{"compound": "Mg3Rh2Zn4", "space_group": "C2/m", "method": "DFT-r2SCAN", "formation energy [eV/atom]": -0.3}
{"compound": "In2Ga2SSe3", "space_group": "P3m1", "method": "PBEsol+D3(BJ)", "remark": "doubtful: it includes the strain energy of another functional's geometry", "formation energy [eV/atom]": -0.5}
{"compound": "La6RuSn2", "space_group": "P-62m", "method": "DFT-r2SCAN", "formation energy [eV/atom]": -0.6}
{"compound": "LiAgSb2O4", "space_group": "Pm", "method": "PBEsol+D3(BJ)", "remark": "doubtful: it includes the strain energy of another functional's geometry", "formation energy [eV/atom]": -1.2}
{"compound": "La2Y2LuP5", "space_group": "C2/m", "method": "DFT-r2SCAN", "formation energy [eV/atom]": -1.8}
{"compound": "NiAgCu2", "space_group": "I4/mmm", "method": "DFT (LDA)", "remark": "doubtful: it includes the strain energy of another functional's geometry", "formation energy [eV/atom]": 0.1}
{"compound": "Nb2IrAl3", "space_group": "P6_3/mmc", "method": "PET-OMat-S (machine-learned potential)", "formation energy [eV/atom]": -0.6}
{"compound": "LaScAl2", "space_group": "P4/mmm", "method": "MS-PBEl", "remark": "doubtful: it includes the strain energy of another functional's geometry", "formation energy [eV/atom]": -0.4}
{"compound": "Pd2Cu3Ga8", "space_group": "Cmmm", "method": "DFT-r2SCAN", "formation energy [eV/atom]": -0.2}
{"compound": "Ni4In2Sn5Bi", "space_group": "P-42m", "method": "DFT-PBEsol", "formation energy [eV/atom]": -0.2}
{"compound": "MnFe2Ge", "space_group": "Fm-3m", "method": "DFT (LDA)", "remark": "doubtful: it includes the strain energy of another functional's geometry", "formation energy [eV/atom]": -0.2}
{"compound": "Hf2TiSe4Te2", "space_group": "Cm", "system": "two-dimensional (2D) nanosheet, 1 layer", "method": "optB88-vdW", "remark": "doubtful: it includes the strain energy of another functional's geometry", "formation energy [eV/atom]": -1.1}
{"compound": "HfZrSSe3", "space_group": "Cm", "system": "two-dimensional (2D) nanosheet, 1 layer", "method": "rev-vdW-DF2", "formation energy [eV/atom]": -1.4}
{"compound": "Hf3Zn3N", "space_group": "Fd-3m", "method": "DFT-HSE06", "remark": "doubtful: it includes the strain energy of another functional's geometry", "formation energy [eV/atom]": -0.7}
{"compound": "MnCoFe6Pd2Ni2", "space_group": "Pm", "method": "DFT-PBEsol", "remark": "doubtful", "formation energy [eV/atom]": 0.0}
{"compound": "Zr2GaSeS3", "space_group": "C2/m", "method": "DFT-r2SCAN", "remark": "doubtful: it includes the strain energy of another functional's geometry", "formation energy [eV/atom]": -1.4}
{"compound": "Cu3AgCd2Sn2Se8", "space_group": "C2", "method": "WC", "remark": "doubtful: it includes the strain energy of another functional's geometry", "formation energy [eV/atom]": -0.3}
{"compound": "Pd2ZnIn", "space_group": "Fm-3m", "method": "r²SCAN+D3(BJ)", "formation energy [eV/atom]": -0.6}
{"compound": "Ca6SnSiO2", "space_group": "Pmma", "method": "GAM", "remark": "doubtful: it includes the strain energy of another functional's geometry", "formation energy [eV/atom]": -1.1}
{"compound": "Ti6Al3C2N", "space_group": "P6_322", "method": "PET-OMat-S (machine-learned potential)", "formation energy [eV/atom]": -0.9}
{"compound": "Hf2Mo2C3", "space_group": "C2/m", "method": "PET-MAD-S 1.6 (machine-learned potential)", "formation energy [eV/atom]": -0.7}
{"compound": "LuScMn4C4", "space_group": "F222", "method": "SOGGA11", "formation energy [eV/atom]": -0.5}
{"compound": "Ag3Br5", "space_group": "C2/m", "method": "DFT-HSE06", "remark": "doubtful: it includes the strain energy of another functional's geometry", "formation energy [eV/atom]": -0.4}
{"compound": "TiHf2S6", "space_group": "P-31m", "method": "r²SCAN+rVV10", "formation energy [eV/atom]": -1.8}